Simulation summary

Formula; Symmetry; Functional; Remark; Formation energy [eV/atom]; experimental value
indium antimonide-I; -; DFT-PBEsol; -; -0.08; formation enthalpy = -30.5 kJ/mol (zincblende, 300 K)
Co5AuSn2; Amm2; WC; doubtful: it includes the strain energy of another functional's geometry; 0.12; -
trigonal In2GaSbAs2; P3m1, No. 156; PET-MAD-S 1.6 (machine-learned potential); -; -0.31; -
tetragonal Sr3VMoO7; I4mm, No. 107; WC; doubtful: it includes the strain energy of another functional's geometry; -2.72; -